Calculations on a (1 0 1)-oriented surface of Al4LaSc5 (P4/mmm) (13.2 Å slab) with HSE06 (remark: doubtful: it includes the strain energy of another functional's geometry) yield a surface energy of 1.40 J m-2. Calculations on a (1 0 0)-oriented surface of Cl3RbSn (P2_1/m) (22.0 Å slab) with PBEsol yield a surface energy of 0.13 J m-2.